First-principles data

Formula & Space group & Functional & Result & measured \\
\hline
Ba3 Ga1 N3 & P6$_3$/m, hexagonal & r2SCAN & calculated E$_g$ (direct) 0.74 eV & - \\
MgCd2ZnTe4 & I-4 & HSE06 & calculated E$_g$ (direct) 2.06 eV & - \\
F8 Fe3 Li2 & P-1, triclinic & HSE06 & calculated E$_g$ (direct) 3.82 eV; volumetric mass density 3.76 g/cm^3; energy relative to competing phases 26 meV/atom & - \\
As1 P1 Sn1 Zn1 & Cc, monoclinic & HSE06 & calculated E$_g$ (direct) 1.21 eV & - \\
La1 Mo1 O4 & C2/c, monoclinic & r2SCANh & calculated E$_g$ (direct) 1.08 eV; calculated SOC-corrected band gap 1.08 eV; volumetric mass density 6.05 g/cm^3; energy relative to competing phases 11 meV/atom & - \\
chalcopyrite copper aluminum ditelluride & - & HSE06 & calculated E$_g$ (direct) 2.21 eV & band gap 2.06 eV (approximate) \\
Ba2 Cu2 S5 Zr1 & C2/m, monoclinic & HSE06 & calculated E$_g$ (direct) 1.30 eV; volumetric mass density 4.83 g/cm^3; energy relative to competing phases -35 meV/atom & - \\
Hg2 P4 Si1 Sn1 & I-4, tetragonal & HSE06 & calculated E$_g$ (direct) 1.20 eV; calculated SOC-corrected band gap 1.19 eV; volumetric mass density 6.03 g/cm^3; energy relative to competing phases 7 meV/atom & - \\
Cu1 In1 La2 S5 & Pnma, orthorhombic & HSE06 & calculated E$_g$ (direct) 1.96 eV; volumetric mass density 5.29 g/cm^3; energy relative to competing phases 4 meV/atom & - \\
Cd1 S4 Sb2 & C2/m, monoclinic & HSE06 & calculated E$_g$ (direct) 2.27 eV; volumetric mass density 4.29 g/cm^3; energy relative to competing phases 19 meV/atom & - \\
Rb2HfS3 & Pnma & HSE06 & calculated E$_g$ (direct) 2.90 eV & - \\
Ge1 Li2 Mg1 Te4 & I-4, tetragonal & HSEsol & calculated E$_g$ (direct) 2.15 eV; calculated SOC-corrected band gap 1.64 eV; volumetric mass density 4.23 g/cm^3; energy relative to competing phases 26 meV/atom & - \\
ordered GaSe$_{0.75}$S$_{0.25}$ & P6$_3$mc, hexagonal & HSE06 & calculated E$_g$ (direct) 1.99 eV & - \\
La1 O6 Pd1 Sb1 & P312, trigonal & HSE06 & calculated E$_g$ (direct) 3.56 eV & - \\
Ag1 In1 Te3 Zn1 & I-42d, tetragonal & HSE06 & calculated E$_g$ (direct) 1.21 eV & - \\
As3 Bi1 Si2 Zn2 & C2, monoclinic & HSE06 & calculated E$_g$ (direct) 1.08 eV; volumetric mass density 5.46 g/cm^3; energy relative to competing phases 83 meV/atom & - \\
BaSi6N8 & Imm2 & HSE06 & calculated E$_g$ (direct) 4.94 eV & - \\
Al2GeS & I-42d & HSE06 & calculated E$_g$ (direct) 2.13 eV; calculated SOC-corrected band gap 1.76 eV; volumetric mass density 3.00 g/cm^3; energy relative to competing phases 47 meV/atom & - \\
Al4B6O15 & R3 & r2SCAN0 & calculated E$_g$ (direct) 9.16 eV; volumetric mass density 2.85 g/cm^3; energy relative to competing phases -6 meV/atom & - \\
MgIn2Se2S2 & R-3m & HSE06 & calculated E$_g$ (direct) 2.13 eV & - \\
Au2 Ba1 Ge1 Se4 & I222, orthorhombic & HSE06 & calculated E$_g$ (direct) 1.48 eV; calculated SOC-corrected band gap 1.45 eV; volumetric mass density 6.63 g/cm^3; energy relative to competing phases -23 meV/atom & - \\
Hf7 O16 Sr2 & R-3, rhombohedral & HSE06 & calculated E$_g$ (direct) 6.35 eV; calculated SOC-corrected band gap 6.16 eV & - \\
Cr3 Mg2 S8 Sc1 & R-3m, rhombohedral & HSE06 & calculated E$_g$ (direct) 2.90 eV & - \\
Gd1 In1 Se2 & R-3m, rhombohedral & HSE06 & calculated E$_g$ (direct) 1.29 eV; calculated SOC-corrected band gap 1.26 eV & - \\